At the r2SCAN molecular dynamics level, the recoil ejection of TiO from the surface of (100) surface of TiN, initially bare, with 8.4 oxygen atoms added per square nanometer (TiO (bridging ligands included) given a 16.47 eV kick normal to and out of the surface, 1 Ti-N, 3 Ti-O and 1 O-Ti bonds to the surface, Ti lying 0.25 Å below the top atom, 0.71 nm² lateral cell, 0 K, one MD run) shows a peak restoring force F_max on TiO of 6.07 eV/Å, a vertical displacement of TiO at maximum force of 0.970 Å, a θ of ejected TiO (from the normal, on clearing the surface) of 26 degrees, a lateral kinetic energy of TiO as it clears the surface of 0.22 eV, an internal kinetic energy E_kin,int of TiO on clearing the surface of 0.81 eV and an E_k(slab) when the TiO gets clear of the surface of 1.68 eV.